r2SCAN-D4//PBE0-D3(BJ) predicts that the gas-phase reaction GeH3(OiPr) → GeH3(OH) + propene (remark: not checked against measurements) has a heat of reaction at 298 K (ΔH, negative if exothermic) of 65.3 kJ mol⁻¹.

ωB97M-V//PBE0-D3(BJ) predicts that the gas-phase reaction Ge(OiPr)4 + NH3 → Ge(NH2)(OiPr)3 + iPrOH (remark: not checked against measurements) has a heat of reaction at 298 K (ΔH, negative if exothermic) of 30.4 kJ mol⁻¹, a Gibbs free energy of reaction at 298 K and 1 bar of 17 kJ mol⁻¹, a Gibbs free energy of reaction at 500 K and 1 bar of 5 kJ mol⁻¹ and a Gibbs free energy of reaction at 700 K and 1 bar of -8 kJ mol⁻¹.